DFT results

With r2SCAN meta-GGA, we obtain for an O atom (bonded to 3 Ga; 2.44 Å from the defect) at an O vacancy holding one H (charge +1; as H on metal; the missing O was bonded to 1 In, 1 Ga and 1 Zn; nearest metals Ga at 1.7 Å, Zn at 2.0 Å, In at 2.3 Å, Ga at 2.8 Å and Ga at 3.3 Å) in reduced-density amorphous InGaZnO₄ (ρ = 5.53 g cm⁻³) (remark: not checked against measurements; a learned potential made the glass; includes a lasting rearrangement of the glass; without the cell's charged background, about 0.2 eV higher per unit of positive charge; with the core hole its sign may differ) an initial-state O 1s binding-energy shift (relative to its element's mean in the defect-free film) of 1.26 eV and an initial-state O 1s binding-energy shift (relative to the same atom without the defect) of 0.40 eV.